crystal; symmetry; method; volume [Å3/atom]
ZrScRu₇; Cm; PBEsol; 15.5